Simulation summary

In₂ClI (space group P4/mmm) was studied in r2SCAN, where its volume equals 38.3 Å³ per atom.